Computed values

We ran r2SCAN, of the electrons alone, at long wavelengths on hexagonal Na₃SCl [P6₃mc, no. 186] and found that its birefringence magnitude is 0.019 and its index of refraction is 1.623. We ran r2SCAN, of the electrons alone, at long wavelengths on NaBe4P3 [R-3m] and found that its birefringence magnitude is 0.285 and its index of refraction is 2.760. When CuHS [P2/c] is calculated with r2SCAN, of the electrons alone, the birefringence magnitude is 0.225 and the index of refraction is 2.354. When tetragonal LuThO₃I [P4/nmm, no. 129] is calculated with r2SCAN, of the electrons alone, at long wavelengths, the birefringence magnitude is 0.126 and the index of refraction is 2.139.